Calculated properties

Gd,Si-codoped polar orthorhombic (Pca2_1) HfO$_2$ with Gd on 6.25% and Si on 3.12% of the cation sites and compensating vacancies on 1.56% of the O sites, zero stress, single Hf$_{29}$Gd$_2$SiO$_{63}$ SQS, homogeneous polarization switching via the tetragonal phase
functional: DFT-LDA
remark: not checked against measurements
energy barrier for polarization reversal: 50.2 meV per formula unit
energy of the switched state referenced to the as-built state, dopants staying on the same sites: 30.7 meV per formula unit
switched charge density along c divided by two (P$_s$): 48.0 μC/cm2

amorphous InGaZnO$_4$ surface with OH at an areal density of 6.9 nm⁻², surface Ga atom (bonded to 4 O, and to N of the adsorbate; 0.7 Å below the adsorbate-free surface's top heavy atom) beside reacted ZrCp(NMe2)3 (turned into C11H24N3Zr (with H from the slab, on Ga and O)), at a coverage of 0.86/nm²
functional: r2SCAN ΔSCF on r2SCAN+rVV10 geometries
remark: its lab check passed, but had no case like this; one small patch, and a learned potential made the glass; the surface is metastable, as it has a lower form; other products may be lower
ΔE$_B$(Ga 2p3/2) relative to the substrate line: 0.43 eV
Ga 2p3/2 BE shift from the substrate line (initial-state part only): 0.22 eV
Ga 2p3/2 core-level shift from the substrate line (final-state part only): 0.21 eV

monoclinic (P21/c) Hf0.5Zr0.5O2 with La on 6.25% of the cation sites and compensating vacancies on 1.56% of the O sites, clamped to the polar phase's (111) plane at +1% biaxial strain, in its own lowest orientation, one quasi-random Hf15Zr15La2O63 cell
functional: r2SCAN meta-GGA
remark: not checked against measurements
shortest pseudocubic lattice parameter: 4.984 Å
second-longest pseudocubic lattice parameter: 5.144 Å
max(a$_{pc}$, b$_{pc}$, c$_{pc}$): 5.332 Å

wurtzite GaN [P63mc], interstitial Li, charge +1, atom: N with 1 Li at 1.95 Å and 4 Ga at 1.97 to 2.01 Å, 1.9 Å from the defect
functional: HSE06 ΔSCF on r2SCAN geometries
remark: such values missed their lab check
ΔE$_B$(N 1s) relative to the perfect crystal: 0.59 eV

a-In-Ga-O (cation ratio In:Ga = 1:1), Ga atom (bonded to 5 O; 2.16 Å from the defect) at an O vacancy holding one H (charge +1; as H on metal; the missing O was bonded to 1 In and 2 Ga; nearest metals Ga at 1.8 Å, Ga at 2.2 Å, In at 2.5 Å, Ga at 2.8 Å and In at 3.6 Å)
functional: LAK on r2SCAN geometries
remark: such values missed their lab check; a learned potential made the glass
C_Q (e²qQ/h) of ⁷¹Ga: 28.5 MHz

titanium chloride TiCl$_4$ [P2$_1$/c]
functional: RPBE//rev-vdW-DF2
remark: has imaginary modes; on a k-mesh that can miss the band edges
calculated band-gap energy: 3.3 eV

Al$_2$O$_3$/SiO$_2$/Si(001), mean line of the regular O atoms inside the amorphous Al2O3 in a stack
functional: HSE06 ΔSCF
remark: one small model of the interface; includes this model's interface dipole
O 1s peak position in binding energy (zero at the Si VBM, one-point experimental calibration): 531.64 eV

intermetallic Pt$_2$Al$_3$ [P$\bar{3}$m1], vacancy-mediated Al self-diffusion jump, 3.04 Å hop of Al from Wyckoff position 1a to Wyckoff position 2d, jump vector (0.33, 0.67, -0.35) in fractional coordinates
functional: DFT (PBEsol)
remark: not checked against measurements
forward hop barrier: 0.81 eV
energy barrier for the reverse jump: 1.15 eV

diamond cubic Si [Fd$\bar{3}$m], gold–carbon complex ($\mathrm{Au_{Si}}$–$\mathrm{C_{Si}}$), spin magnetic moments of 1 and 2 μB in charge states 0 and -1, respectively
functional: HISS + one-dimensional multiphonon theory with HSE06 coupling
remark: the spin is unsure; other routes probably dominate; such values missed their lab check badly, and real capture can be far faster
direct NMP electron capture cross section, 300 K, charge state 0: 5.3e-24 cm²

gaseous TiClBr⁺, doublet, cation of: bromochlorotitanium
functional: ωB97X-D3(BJ)
zero-point energy: 0.063 eV

molecule of N$_2$ occupying an interstice in an amorphous oxide of In and Zn in the atomic ratio 2:1, void-adjacent site where it sits as molecular N$_2$ in charge state 0, neither N bonded to a metal, E$_F$ at the CBM, relative to N$_2$ gas
functional: HISS
remark: a learned potential made the glass; not checked against measurements; without dispersion; one site in one model; includes a lasting rearrangement of the glass
E$_f$ (q = 0): 1.84 eV

gaseous C10H36N10Si2 (SMILES CN(C)N[SiH](NN(C)C)N(N(C)C)[SiH](NN(C)C)NN(C)C), from the crystal with space group P-1, 4 formula units per primitive cell
functional: rev-vdW-DF2
dipole moment μ: 1.45 D
mean Si–N bond distance: 1.732 Å

bixbyite In$_2$O$_3$, oxygen-site nitrogen, charge 0, spin 1/2, about C1 symmetry, nucleus: In with 5 O at 2.17 to 2.21 Å and 1 N at 2.19 Å, 2.19 Å from the atom with the most spin
functional: DD-PBE0 on HSE06 geometries
e²Qq/h of ¹¹⁵In: 178 MHz
N↑ − N↓ in the atom's Voronoi cell: -0.003 electrons

β-Ga$_2$O$_3$, aluminum–silicon complex ($\mathrm{Al_{Ga}}$–$\mathrm{Si_{Ga}}$), charge +1, on the Ga site with 6 O at 1.94 to 2.07 Å and the Ga site with 4 O at 1.84 to 1.87 Å, atom: Al with 6 O at 1.87 to 2.00 Å, part of the defect
functional: HSE06 ΔSCF on r2SCAN geometries
remark: such values missed their lab check, which had only other elements
ΔE$_B$(Al 2p) relative to Al_Ga (q = 0): 0.39 eV

the reaction CH2C(O)CHC(C)O* + O* → CHC(O)CHC(C)O* + OH* on Rh(211)
functional: rev-vdW-DF2
transition-state C–H bond length for the bond being broken: 1.48 Å
transition-state H–O distance for the bond being formed: 1.18 Å
magnitude of the imaginary vibrational wavenumber at the saddle point, slab kept rigid: 1382 cm⁻¹
q$_{ads}$(TS), net Bader charge: -1.65 e
ZPE difference between transition state and initial state: -0.18 eV

AlN(10$\bar{1}$0) fully covered with Al–NH$_2$ and N–H groups (one adsorbate per top-layer Al or N), band of the antisymmetric N-H stretch of weakly hydrogen-bonded NH2 bonded to Al and Hf (one mode per cell) at the reacting site after the step N-H* + Hf(NEtMe)4 → N-Hf(NEtMe)3* + HNEtMe, 0.9 nm² surface cell
functional: r2SCAN+rVV10
remark: the product may have lower forms
average length of the stretching bonds: 1.023 Å
H-bond length d(H···N): 2.24 Å

an isolated pair of neutral Zn and Ru atoms, lowest electronic state found, relative to the separate atoms
functional: scalar-relativistic Hartree-Fock
remark: not checked against measurements
two-body interaction energy at 2.2 Å separation: 1.033 eV
two-body interaction energy at 2.4 Å separation: 0.449 eV

palladium copper boride Pd$_5$Cu$_5$B$_2$ [F$\bar{4}$3m], r2SCAN-optimized geometry
functional: r2SCAN meta-GGA
resistivity–mean free path product, constant-λ approximation: 22.5 ×10⁻¹⁶ Ω m²

IrSi(011) surface reaction SiHOC(CH$_3$)(CHC(CH$_3$)(O)) → SiOC(CH$_3$)(CHC(CH$_3$)(O)) + H (all species adsorbed, Si termination, axes b < a < c)
functional: harmonic transition-state theory on RPBE//rev-vdW-DF2
log10 of the rate constant of the forward reaction in s⁻¹ at 200 °C: 6.6
log10 of the rate constant of the forward reaction in s⁻¹ at 300 °C: 7.8
log10 of the rate constant of the forward reaction in s⁻¹ at 400 °C: 8.6
log10 of the backward rate constant in site⁻¹ s⁻¹ at 300 °C and unit coverages: 11.2

gaseous SiHMe2Cl⁺, doublet, cation of: chlorodimethylsilane
functional: ωB97X-D3(BJ)
zero-point energy: 2.217 eV

SiO$_2$(101) surface (α-cristobalite) bearing 4.9 OH/nm² as single silanols, reaction O-MoCl4* + H2 → O-MoHCl3* + HCl (co-reactant's ligand exchange; following O-H* + MoCl5 → O-MoCl4* + HCl; the grafted Mo is bonded to one O of the surface), 1.63 nm² supercell
functional: RPBE//r2SCAN+rVV10
remark: r2SCAN+rVV10 missed its lab check on barriers
activation barrier relative to the adsorbed state: 1.14 eV
E$_{TS}$ − E(separated reactants): 1.17 eV
reverse activation energy from the adsorbed products: 0.28 eV
overall reaction barrier, maximum energy rise from any state to a subsequent state, including product desorption: 1.17 eV

AlN (wurtzite), Ca content 8.33% and Zr content 8.33% of cation sites, zero pressure, single Al$_{40}$Ca$_4$Zr$_4$N$_{48}$ SQS realization, lowest switching path found with all atoms free to move independently, 48 f.u.
functional: r2SCAN meta-GGA
remark: not checked against measurements
energy barrier for polarization reversal: 68.6 meV per formula unit

Al-terminated Al$_3$Ti(110) with an adlayer of CH$_3$C, supercell area of 1.4 nm²
functional: RPBE//rev-vdW-DF2
remark: not checked against measurements
E$_f$ per adsorbate at 0.7 nm⁻² (average, referenced to CH$_4$(g) and H$_2$(g)): 2.59 eV
E$_f$ per adsorbate at 2.9 nm⁻² (average, referenced to CH$_4$(g) and H$_2$(g)): 2.64 eV
E$_f$ per adsorbate at 4.3 nm⁻² (average, referenced to CH$_4$(g) and H$_2$(g)): 2.69 eV
E$_f$ per adsorbate at 5.0 nm⁻² (average, referenced to CH$_4$(g) and H$_2$(g)): 2.82 eV

the aqueous equilibrium [Ca(H2O)8]²⁺ + C2O4²⁻ ⇌ [Ca(C2O4)(H2O)6] + 2 H2O, ligand, in any protonation state: oxalate
functional: ωB97M-V/SMD//B3LYP-D4 with 12 explicit outer waters
remark: this method missed its lab check; the method's mean absolute error on like measurements is 1.8 log units
log10 of the association constant at 25 °C: 5.5
ΔG°_rxn(25 °C): -31.2 kJ/mol